GaS, 2D form; PBE; lowest zone-center optical phonon frequency (negative if imaginary): 68.29 cm⁻¹
Au3In2Sb (C2/m); PET-OMAD-S (machine-learned potential); lowest zone-center optical phonon frequency (negative if imaginary): -30.74 cm⁻¹
YMnGa (P4/nmm); PBEsol; lowest zone-center optical phonon frequency (negative if imaginary): 105.7 cm⁻¹
LiAsZr2O6 (P4/mmm); MACE-MPA-0 (machine-learned potential); lowest zone-center optical phonon frequency (negative if imaginary): -310.5 cm⁻¹
In3GaAl2P6 (P3m1); PBEsol; lowest zone-center optical phonon frequency (negative if imaginary): 37.13 cm⁻¹
LaAsO4 (I41/amd), at 16 gigapascals; r2SCAN; lowest zone-center optical phonon frequency (negative if imaginary): -102.7 cm⁻¹; direction-averaged optical dielectric constant: 3.463; long-wavelength index of refraction (isotropic average): 1.861; optical birefringence (extraordinary minus ordinary): 0.069
SnCSi14 (P-42m); GFN1-xTB (tight binding); lowest zone-center optical phonon frequency (negative if imaginary): 70.00 cm⁻¹
ordered Cd0.5Zn0.5O (P3m1), at the lattice parameters of MgZnO2; revPBE; lowest zone-center optical phonon frequency (negative if imaginary): 37.28 cm⁻¹
Au4OS (P-43m); MACE-MPA-0 (machine-learned potential); lowest zone-center optical phonon frequency (negative if imaginary): 35.89 cm⁻¹
ThPd2Si2 (I4/mmm), (001) in-plane biaxial strain of +2.4%; r2SCAN; lowest zone-center optical phonon frequency (negative if imaginary): 88.34 cm⁻¹
CuPt-ordered InGaSb2 (R3m), -1.5% biaxial strain in the (0001) plane; PET-OMat-S (machine-learned potential); lowest zone-center optical phonon frequency (negative if imaginary): 31.27 cm⁻¹
VSe2, sheet, on the lattice of NbSe2; PBEsol; lowest zone-center optical phonon frequency (negative if imaginary): 112.2 cm⁻¹
ordered W0.5Mo0.5N (Pmm2), (001) in-plane biaxial strain of +2%; PET-OMAD-S (machine-learned potential); lowest zone-center optical phonon frequency (negative if imaginary): 129.7 cm⁻¹
Pb2ZrGeO6 (Amm2), (100) in-plane biaxial strain of -1.2%; PBEsol; lowest zone-center optical phonon frequency (negative if imaginary): 48.43 cm⁻¹; direction-averaged optical dielectric constant: 6.032; long-wavelength index of refraction (isotropic average): 2.456
CuCo2Ni (Pmm2); PET-OMat-S (machine-learned potential); lowest zone-center optical phonon frequency (negative if imaginary): 117.5 cm⁻¹
SnSe (Cmcm), -0.5% uniaxial strain parallel to [100]; rVV10; lowest zone-center optical phonon frequency (negative if imaginary): -56.66 cm⁻¹
K5NaSe3 (P-62m); PBEsol; lowest zone-center optical phonon frequency (negative if imaginary): -32.55 cm⁻¹
matlockite (PbFCl) (P4/nmm), (001) in-plane biaxial strain of +1.5%; PBE; lowest zone-center optical phonon frequency (negative if imaginary): 33.45 cm⁻¹; direction-averaged optical dielectric constant: 4.514; long-wavelength index of refraction (isotropic average): 2.124; optical birefringence (extraordinary minus ordinary): -0.101 [experiment: unstrained PbFCl (P4/nmm): refractive index 2.15 (single crystal, at 420 nm)]
Co2WReO8 (P2); SevenNet-l3i5 (machine-learned potential); lowest zone-center optical phonon frequency (negative if imaginary): 36.11 cm⁻¹
Pt2CuAl (P4/mmm), +3.6% uniaxial strain parallel to [001]; MACE-MPA-0 (machine-learned potential); lowest zone-center optical phonon frequency (negative if imaginary): 91.19 cm⁻¹
HfGeSi2O8 (Immm); PBEsol; lowest zone-center optical phonon frequency (negative if imaginary): 39.36 cm⁻¹
WC-type NbN, at 8 gigapascals; PET-OMat-S (machine-learned potential); lowest zone-center optical phonon frequency (negative if imaginary): 542.2 cm⁻¹
ordered Cd0.5Zn0.5S (P3m1), under biaxial strain of -4.5% in the (0001) plane, other dimensions fixed; PBE; lowest zone-center optical phonon frequency (negative if imaginary): 23.17 cm⁻¹; direction-averaged optical dielectric constant: 6.119; long-wavelength index of refraction (isotropic average): 2.474
CdSc2S4 (Fd-3m); PBEsol; lowest zone-center optical phonon frequency (negative if imaginary): 82.17 cm⁻¹; optical birefringence (extraordinary minus ordinary): 0.000
Cs2PbGeCl6 (P4/mmm); PET-OMat-S (machine-learned potential); lowest zone-center optical phonon frequency (negative if imaginary): -162.5 cm⁻¹
InGaAl2Sb4 (Pmm2); LDA; lowest zone-center optical phonon frequency (negative if imaginary): 43.75 cm⁻¹
RhPtAl2 (P4/mmm); PBE; lowest zone-center optical phonon frequency (negative if imaginary): 96.17 cm⁻¹
SrLaGaO4 (I4mm); PBEsol; lowest zone-center optical phonon frequency (negative if imaginary): 91.43 cm⁻¹
α-LiAlO2, -1% uniaxial strain parallel to [0001]; RPBE; lowest zone-center optical phonon frequency (negative if imaginary): 230.1 cm⁻¹; direction-averaged optical dielectric constant: 3.100
ordered Mg0.5Zn0.5Se (P3m1); vdW-DF-cx; lowest zone-center optical phonon frequency (negative if imaginary): 55.56 cm⁻¹
WSSe (P-3m1); optB88-vdW; lowest zone-center optical phonon frequency (negative if imaginary): 24.85 cm⁻¹
TaWMoN3 (R3), (0001) in-plane biaxial strain of -0.75%; PET-MAD-S 1.6 (machine-learned potential); lowest zone-center optical phonon frequency (negative if imaginary): 158.6 cm⁻¹